Compound	Space group	System	Functional	Remark	Result
ordered In0.4Ga0.6As0.8Sb0.2	R3m	biaxial ε∥ = -2%, (0001) plane	DFT (PBEsol)	without LO-TO splitting	maximum zone-center phonon frequency (no LO-TO splitting) 251 cm-1
IrNi7	Fm-3m	-	HSE06 hybrid DFT	-	bulk elastic modulus 174 GPa
ordered LiMg0.5Hg0.5As	P-4m2	-	r2SCAN meta-GGA	-	enthalpy of formation -0.64 eV per atom
Ag2HgSnSe2Te2	Fmm2	-	SOGGA	-	theoretical band gap Eg 0.00 eV
ordered ZnSnAs0.5Sb1.5	C2	-	HISS	-	cell volume per atom 29.5 Å3/atom
ordered Ta0.75Nb0.25W	P4/mmm	-	DFT-LDA	-	mean density of states in a window of roughly ±0.2 eV centred on EF 0.654 states/eV per atom
Ca2InCuP2	P-6m2	-	PBEsol+D3	-	mean density of states in a window of roughly ±0.2 eV centred on EF 0.471 states/eV per atom
B19 WIr	Pmma	biaxial ε∥ = +1.6%, (001) plane	DFT (PBEsol)	-	lowest zone-centre optic mode frequency (negative when imaginary) 85.48 cm-1
Hf2Ni2AlSb	I-42d	-	HSE06 hybrid DFT	-	theoretical band gap Eg 0.66 eV
BaLaCd2Sn2	P-3m1	-	HSE06 hybrid DFT	-	mean density of states in a window of roughly ±0.2 eV centred on EF 0.397 states/eV per atom
K2SrPb2Se4	C2/m	-	r2SCAN meta-GGA	-	mass density 4.954 g/cm^3; mean NN distance 2.927 Å; a-axis length 18.36 Å; unit-cell parameter b 4.316 Å; c lattice constant 8.558 Å; conventional unit cell angle β 117.7 degrees
PbSi5C6	Pmm2	-	r2SCAN meta-GGA	-	lowest zone-centre optic mode frequency (negative when imaginary) 112.9 cm-1; average κL at room temperature 119.5 W/m·K; κl,avg (300 K, no isotope scattering) 128.8 W/m·K